DFT results

- NiCuTe in F-43m: DFT-PBEsol lowest optical phonon at the zone centre (negative if imaginary) 127.9 cm⁻¹
- Mg$_2$GeO$_4$ in Pbam: rigid-ion Morse (force field) lowest optical phonon at the zone centre (negative if imaginary) 111.2 cm⁻¹
- MgAuZn$_2$ in I4/mmm: PET-MAD-S 1.6 (machine-learned potential) lowest optical phonon at the zone centre (negative if imaginary) 102.6 cm⁻¹
- Ca4In3 in R-3: DFT-PBEsol lowest optical phonon at the zone centre (negative if imaginary) 41.93 cm⁻¹